DFT results

With RPBE//rev-vdW-DF2, we obtain for the reaction CH3NCH* → CH2NCH* + H* on Al/Ir-terminated IrAl(110) (remark: not checked against measurements) a reaction energy with each species adsorbed separately of 0.44 eV.
With r2SCAN+rVV10//rev-vdW-DF2, we obtain for the reaction CH* + O* → OH* + C* on Mo(110) (remark: not checked against measurements) a reaction energy with each species adsorbed separately of 1.14 eV.
With RPBE//rev-vdW-DF2, we obtain for the reaction CoCp(CO)2* → Co(cyclo[CCHCHCHCH])(CO)2* + H* on Co(0001) (remark: this method puts whole depositions too far uphill) a reaction energy with each species adsorbed separately of 0.47 eV.
With optB88-vdW//rev-vdW-DF2, we obtain for the reaction CHCHC* → C2H2* + C* on Ni/Si-terminated NiSi(010) (axes b < a < c) (remark: not checked against measurements) a reaction energy with each species adsorbed separately of 0.47 eV.
Calculations on *CH<sub>3</sub>C(C)CCH<sub>2</sub> → *CH<sub>3</sub>C(C)CCH + *H over Ru(0001) with r2SCAN+rVV10//rev-vdW-DF2 (remark: not checked against measurements) yield a reaction energy with each species adsorbed separately of -0.39 eV.
With HSE06-D3(BJ)//r2SCAN+rVV10, we obtain for the reaction [C2H6N]* + MoO2Cl2 → Cl* + [C2H6N]MoO2Cl at a full inhibitor layer of (dimethylamino)trimethylsilane (bound by SiMe3(NMe2) → SiC3H9* + C2H6N*; 0.8 per nm²) on pristine amorphous HfO<sub>2</sub> (1.19 nm² cell) (remark: not checked against measurements; in the adsorbed product the ligand only bridges to the surface; one patch of a glass that a learned potential made) an adsorbed-product state energy with respect to the isolated reactants of -0.76 eV.
Calculations on the reaction WF4* → WF3* + F* on W(110) with r2SCAN+rVV10//rev-vdW-DF2 (remark: this method puts whole depositions too far uphill) yield a reaction energy with each species adsorbed separately of -0.26 eV.
Calculations on the reaction [C2H3O2]* + CoCp2 → C5H5* + [C2H3O2]Co(C5H5) (CoCp2 = bis(cyclopentadienyl)cobalt) at a full inhibitor layer of acetic acid (bound by AcOH + OH* → C2H3O2* + H2O; 3.4 per nm²) on amorphous SiO<sub>2</sub> film surface with an areal OH density of 4.1/nm² (1.45 nm² cell) with optB88-vdW//r2SCAN+rVV10 (remark: not checked against measurements; one patch of a glass that a learned potential made; the slab has a lower form) yield an adsorbed-product state energy with respect to the isolated reactants of 0.54 eV and an overall reaction energy, separated reactants to separated products of 1.21 eV.
Calculations on the elementary step *HI → *H + *I on the Al/Sc-terminated (111) surface of Al<sub>3</sub>Sc with optB88-vdW//rev-vdW-DF2 (remark: not checked against measurements) yield a reaction energy with each species adsorbed separately of -1.85 eV.
With ωB97M-V//r2SCAN+rVV10, we obtain for the reaction BuSH → SBu* + H* (by S-H scission; BuSH = butanethiol) on hydroxylated wurtzite ZnO(0001), with 5.6 bridging OH per nm² (1.08 nm² cell) (remark: not checked against measurements; other bonds change too; the polar slab has an unscreened field) an adsorbed-product state energy with respect to the isolated reactants of -1.94 eV.
Calculations on the reaction MoCp2H2 → MoH(C5H5)2* + H* (opening one of the surface's Si-Si bonds; MoCp2H2 = bis(cyclopentadienyl)dihydridomolybdenum) on H-capped silicon (100)-(2×1) surface, one H on each atom of the dimers (1.18 nm² cell) with r2SCAN+rVV10 (remark: not checked against measurements) yield an adsorbed-product state energy with respect to the isolated reactants of -0.48 eV.
Calculations on the reaction hexyne → C6H10* (in which its C bonds to the surface's N; hexyne = 3-hexyne) on clean TiN(100) surface (1.16 nm² cell) with RPBE//r2SCAN+rVV10 (remark: not checked against measurements) yield an adsorbed-product state energy with respect to the isolated reactants of 0.78 eV.
Calculations on decomposition of surface-bound SiF<sub>2</sub>I to SiF<sub>2</sub>* and I* on Ru/Si-terminated CsCl-type RuSi (110) with rev-vdW-DF2 (remark: not checked against measurements) yield a reaction energy with each species adsorbed separately of -0.12 eV.
With rev-vdW-DF2, we obtain for the elementary step MoO(NH<sub>3</sub>)Cl<sub>2</sub>* → MoO(NH<sub>3</sub>)Cl* + Cl* on β-Mo<sub>2</sub>N(001) (Mo/N termination) (remark: this method puts whole depositions too far uphill) a reaction energy with each species adsorbed separately of -0.38 eV.
Calculations on the reaction La-O + HF → La-F + H-O of one molecule with one La-O bond in amorphous LaAlO3 (lowest found in a search over such bonds) with PBE0-D3(BJ) on r2SCAN+rVV10 geometries (remark: the same calculation in r2SCAN+rVV10 missed its lab check on reaction energies; a learned potential made the glass; the search is unsure in glasses with a metal; the attacked bond doesn't fully break) yield a ΔE<sub>rxn</sub> (vs. free molecule + empty glass, negative = favourable) of -2.56 eV.
With optB88-vdW//rev-vdW-DF2, we obtain for the reaction Al(CH3CH(CH2)CH3)2* → Al(CH3CH(CH2)CH3)* + CH3CH(CH2)CH3* on Al-terminated Al3Ta(110) (remark: this method puts whole depositions too far uphill) a reaction energy with each species adsorbed separately of 0.22 eV.
Calculations on the reaction [C4H12NSi]* + Mo(cht)(CO)3 → [C4H12NSi]Mo(cht)(CO)2* + CO (Mo(cht)(CO)3 = tricarbonyl(cycloheptatriene)molybdenum) at a full inhibitor layer of bis(dimethylamino)dimethylsilane (bound by SiMe2(NMe2)2 + H* → SiC4H12N* + C2H7N; 1.8 per nm²), less one molecule per cell, on amorphous Al<sub>2</sub>O<sub>3</sub> film surface with an areal OH density of 7.2/nm² (1.11 nm² cell) with rev-vdW-DF2//r2SCAN+rVV10 (remark: not checked against measurements; one patch of a glass that a learned potential made; the slab has a lower form) yield an overall reaction energy, separated reactants to separated products of 0.75 eV.
With optB88-vdW//rev-vdW-DF2, we obtain for the elementary step CH<sub>2</sub>NH* → CHNH* + H* on the Al-terminated (110) surface of γ-TiAl (remark: not checked against measurements) a reaction energy with each species adsorbed separately of -0.41 eV.
With r2SCAN+rVV10//rev-vdW-DF2, we obtain for cleavage of hydrogen from surface-bound CH<sub>2</sub>CHCHCH<sub>2</sub>, with CH<sub>2</sub>CHCHCH and H both staying adsorbed, on θ-CuAl<sub>2</sub>(001) terminated by aluminum (remark: not checked against measurements) a reaction energy with each species adsorbed separately of 0.52 eV.
Calculations on the etch step (*Ge)(*GeCl)(*Si)SiCl + H(g) → (*Ge)(*Si)SiHCl + *GeCl• (H• breaking the Si-Ge dimer bond, from the Si side) on Si0.5Ge0.5(100)-(2×1), with one Cl on each dimer atom (1.22 nm² cell) with rev-vdW-DF2//r2SCAN+rVV10 (remark: not checked against measurements; one random arrangement of the alloy) yield a ΔE from the separated reactants to the product of -1.47 eV and a reaction energy relative to the separated reactants, at the most favorable site found of -1.63 eV.
With r2SCAN+rVV10, we obtain for the reaction O-H* + Hf(MeCp)2Me(OMe) → O-Hf(MeCp)2(OMe)* + CH4 (Hf(MeCp)2Me(OMe) = methoxo(methyl)bis(methylcyclopentadienyl)hafnium) on Cu<sub>2</sub>O(100) with 5.6 bridging OH per 100 Å² (model for the native oxide on copper) (1.43 nm² cell) (remark: not checked against measurements) an adsorbed-product state energy with respect to the isolated reactants of -2.70 eV, an overall reaction energy, separated reactants to separated products of -2.48 eV and an E<sub>des</sub> of the gaseous product of 0.22 eV.
Calculations on the etch step *IrCl3 + *Cl → IrCl4(g) (the Ir is an adatom, and takes Cl from the terrace) on Ir(111) with 1.0×10¹⁴ cm⁻² Cl adsorbed on the terrace (1.02 nm² cell) with r2SCAN+rVV10 (remark: not checked against measurements) yield a ΔE<sub>rxn</sub> (to adsorbed products) of -0.09 eV.
With optB88-vdW//rev-vdW-DF2, we obtain for the reaction Rh(EtCp)(chd)* → Rh(cyclo[C(CHCH3)CHCHCHCH])(chd)* + H* on Rh(211) (chd: 1,3-cyclohexadiene) (remark: this method puts whole depositions too far uphill) a reaction energy with each species adsorbed separately of -1.35 eV.
Calculations on CNH<sub>2</sub>* → CNH* + H* on the Sc/Si-terminated ScSi(010) surface (lattice constants c < a < b) with RPBE//rev-vdW-DF2 (remark: not checked against measurements; the program warned about an electronic state) yield a reaction energy with each species adsorbed separately of -0.69 eV.
Calculations on the splitting of surface-bound NH into adsorbed hydrogen and nitrogen atoms on Si-terminated tetragonal WSi<sub>2</sub>(112) with optB88-vdW//rev-vdW-DF2 (remark: not checked against measurements) yield a reaction energy with each species adsorbed separately of -0.17 eV.
Calculations on the reaction CHCHCHC* + O* → CCHCHC* + OH* on the Ni(111) surface with RPBE//rev-vdW-DF2 (remark: not checked against measurements) yield a reaction energy with each species adsorbed separately of 0.15 eV.
Calculations on the reaction B-N + HF → B-F + H-N of one molecule with one B-N bond in non-crystalline sp² BN (at one 1.42 Å bond picked as typical, with the attacked B bonded to 3 N, and the leaving N to 3 B at angles of 102° and 115° to the bond) with r2SCAN on r2SCAN+rVV10 geometries (remark: the same calculation in r2SCAN+rVV10 missed its lab check on reaction energies; the glass is a bond-switching model; the molecule splits at another bond first; the attacked bond doesn't fully break) yield a ΔE<sub>rxn</sub> (vs. free molecule + empty glass, negative = favourable) of -0.66 eV.
Calculations on CH<sub>3</sub>CHC(ads) → CH<sub>2</sub>CHC(ads) + H(ads) on hexagonal MoSi<sub>2</sub>(10-11) (Si termination) with optB88-vdW//rev-vdW-DF2 (remark: not checked against measurements) yield a reaction energy with each species adsorbed separately of 0.14 eV.
Calculations on the reaction O-H* + PCl3 → O-PCl2* + HCl on amorphous Si<sub>2</sub>N<sub>2</sub>O (1.7 NH<sub>2</sub>/nm², 3.4 OH/nm², 3.4 NH/nm²) (1.18 nm² cell) with ωB97M-V//r2SCAN+rVV10 (remark: not checked against measurements; its edge-sharing tetrahedra may be unusually reactive; one patch of a glass that a learned potential made; the adsorbed by-product has given its proton to another atom; the slab has a lower form) yield an adsorbed-product state energy with respect to the isolated reactants of -1.35 eV and an E<sub>des</sub> of the gaseous product of 0.89 eV.
Calculations on the reaction Ti(C6H6)2* → Ti(cyclo[CCHCHCHCHCH])(C6H6)* + H* on Si-terminated TiSi(210) (axes b < c < a) with r2SCAN+rVV10//rev-vdW-DF2 (remark: this method puts whole depositions too far uphill) yield a reaction energy with each species adsorbed separately of -0.58 eV.
Calculations on the dissociation of adsorbed CH<sub>2</sub>CNCH<sub>2</sub> into adsorbed CH<sub>2</sub>CN and CH<sub>2</sub> on the Si-terminated NiSi<sub>2</sub>(111) surface with r2SCAN+rVV10//rev-vdW-DF2 (remark: not checked against measurements) yield a reaction energy with each species adsorbed separately of 0.08 eV.
With rev-vdW-DF2, we obtain for the decomposition of adsorbed Al(acac)(CH<sub>3</sub>CH(CH<sub>2</sub>)CH<sub>3</sub>)2 to adsorbed Al(acac)(CH<sub>3</sub>CH(CH<sub>2</sub>)CH<sub>3</sub>) and adsorbed CH<sub>3</sub>CH(CH<sub>2</sub>)CH<sub>3</sub> on the Al/Co-terminated (110) surface of CoAl (acac: acetylacetonate) (remark: this method puts whole depositions too far uphill; the program warned about an electronic state) a reaction energy with each species adsorbed separately of -0.72 eV.